DFT results

compound & symmetry & system & experimental value & theory & remark & result \\
\hline
Se6Sn2Ti & - & sheet & - & DFT-PBEsol & - & DOS within ~0.4 eV of EF 0.261 states/eV per atom \\
rhombohedral Cd4Mg2S9TeZn4 & R3m, no. 160 & pair arrangement: intermediate & - & DFT (LDA) & doubtful: it includes the strain energy of another functional's geometry & energy of the pair relative to the two isolated defects -1.038 eV \\
orthorhombic GeNi3RuSi & Pmn2_1, no. 31 & - & - & DFT-PBEsol & - & average distance from Ru to its 13 nearest neighbors 2.622 Å \\
Na2Te & Fm-3m & (111) surface, 4.1 Å film & - & DFT (LDA) & - & calculated minimum vertical band gap 2.218 eV \\
tetragonal Al2Cd & I4/mmm, no. 139 & neutral cadmium-site vacancy, 27-atom cell, Cd-rich growth conditions & - & DFT-PBEsol & doubtful: it includes the strain energy of another functional's geometry & formation energy E_f 0.70 eV \\
SiO2 & Ima2 & neutral O vacancy (site 2 of 3), 36-atom cell, Si-rich & - & r2SCAN+D3(BJ)-ATM & doubtful: it includes the strain energy of another functional's geometry & formation energy E_f 1.44 eV \\
C15 TaV2 & - & neutral vanadium-site vacancy, 24-site supercell & - & r2SCAN+SOC & - & DOS within ~0.4 eV of EF 1.095 states/eV per atom \\
rhombohedral GeSb2Se2Te2 & R3m, no. 160 & neutral selenium-site vacancy (6-fold site), 28-atom supercell, referenced to the pure elements & - & SevenNet-0 (machine-learned potential) & doubtful: it includes the strain energy of another functional's geometry & formation energy E_f 1.38 eV \\
monoclinic C7Nb2Ta5 & C2/m, no. 12 & - & - & PET-MAD-S 1.6 (machine-learned potential) & - & B0 249 GPa \\
trigonal NbS2Se6W3 & P3m1, no. 156 & neutral selenium-site vacancy (site 5 of 6), 36-atom supercell, referenced to the pure elements & - & PET-MAD-S 1.6 (machine-learned potential) & doubtful: it includes the strain energy of another functional's geometry & formation energy E_f 3.28 eV \\
Ga4AlSb5 & Imm2 & (100) surface, 4.3 Å film & Al0.2Ga0.8Sb (alloy, F-43m): band gap 0.94 eV (300 K, cast ingot, p-type 8.6e17 to 2.8e18 cm-3, optical) & revTPSS & - & calculated minimum vertical band gap 1.335 eV \\
trigonal Cd3Mg2Te6Zn & P31m, no. 157 & - & - & DFT (LDA) & - & harmonic mean of the directional hole effective masses 0.248 mₑ \\
trigonal Pt2Si & P31m, no. 157 & palladium-for-platinum substitution (11-fold site), 1 in every 18 substituted & - & DFT-PBEsol & - & substitution energy E_sub -0.38 eV \\
anti-CdI2-type CTa2 & - & (10-10)-oriented surface, film thickness 10.7 Å & - & rev-vdW-DF2 & - & vacuum work function 3.91 eV \\
trigonal Te & P3_121, no. 152 & (0001)-oriented surface, film thickness 15.9 Å & Te (hexagonal, P3121): work function 4.95 eV & HSEsol & - & vacuum work function 4.93 eV \\
cubic GaN & - & - & GaN (hexagonal, P63mc): bulk modulus 194 GPa (Voigt average of measured single-crystal stiffnesses) & PET-OMat-S (machine-learned potential) & - & B0 166 GPa \\
NTi & - & (001)-oriented surface, film thickness 4.2 Å & - & DFT-PBEsol & - & ⟨dNN⟩ 2.050 Å; geometric slab thickness excluding atomic radii 2.187 Å; separation of the closest pair of atoms 2.050 Å \\
anatase TiO2 & I41/amd & (110) surface, 6.7 Å film & TiO2 (anatase, I41/amd): ionisation energy 7.3 eV (valence band maximum relative to vacuum) & DFT-PBEsol & - & ionization potential 6.54 eV \\
rhombohedral Ba2LaO6Ta & R-3, no. 148 & neutral barium-site vacancy, 40-atom supercell, referenced to the pure elements & - & DFT-PBEsol & doubtful & formation energy E_f 8.17 eV \\
NaCl-type SSc & - & (001)-oriented surface, film thickness 10.3 Å & - & DFT-PBE & - & vacuum work function 2.79 eV \\
cubic AgInLiPd & F-43m, no. 216 & - & - & DFT-PBEsol & without LO-TO splitting & ω_max(Γ) 351 cm⁻¹ \\
monoclinic MoTe4W & C2/m, no. 12 & sheet, number of layers: 2 & - & RPBE & - & ionization potential 4.62 eV \\
tetragonal Pb4SSe3 & P4/mmm, no. 123 & (110)-oriented surface, film thickness 15.1 Å & - & r2SCAN+rVV10 & - & ionization potential 4.51 eV \\
zinc blende CSn & - & (110)-oriented surface, 10.8 Å film with H-terminated surfaces & - & HSE06@PBE & - & calculated band gap 2.40 eV \\